Simulation summary

| Formula | Case | Theory | Remark | ΔE of fission into supported clusters of size 3 and 3 [eV] |
|---|---|---|---|---|
| Ir6 cluster on Cu(100) | lowest total energy among the structures sampled, no cluster-surface reaction | r2SCAN+rVV10 | this method missed its lab check; a larger cell may hold a lower, longer shape; rests on an intact structure that is metastable against reacting with the surface | 2.36 |
| Ru6 cluster on a (101)-oriented α-cristobalite SiO₂ substrate with NH₂ at an areal density of 4.9 nm⁻² | lowest total energy among the structures sampled, no cluster-surface reaction | rev-vdW-DF2 | the same calculation in r2SCAN+rVV10 missed its lab check; may include a change of the surface itself; rests on an intact structure that is metastable against reacting with the surface; the surface is metastable, as it has a lower form | 6.14 |
| Mo_6/TiC(100) (clean surface) | lowest total energy among the structures sampled, no cluster-surface reaction | RPBE | the same calculation in r2SCAN+rVV10 missed its lab check; rests on an intact structure that is metastable against reacting with the surface | 2.67 |
| Mo_6/NiAl(110) (clean surface) | lowest total energy among the structures sampled, no cluster-surface reaction | RPBE | the same calculation in r2SCAN+rVV10 missed its lab check; a larger cell may hold a lower, longer shape; rests on an intact structure that is metastable against reacting with the surface | 1.82 |
| supported molybdenum cluster of 6 atoms on uncovered CoSi₂(111) (Si-Co-Si trilayer-terminated) | lowest total energy among the structures sampled, no cluster-surface reaction | r2SCAN+rVV10 | this method missed its lab check; a much lower form may have been missed; a larger cell may hold a lower, longer shape; rests on an intact structure that is metastable against reacting with the surface; the flat form isn't level | 2.27 |
| Rh_6 cluster on 1L-MoS₂ | lowest total energy among the structures sampled, no cluster-surface reaction | PBEsol | the same calculation in r2SCAN+rVV10 missed its lab check; rests on an intact structure that is metastable against reacting with the surface | 1.60 |